Simulation summary

MoTiN (Imma), (110) facet, 5.9 Å thin film / GGA-PBEsol / DOS within ~0.2 eV of EF: 0.802 states/eV per atom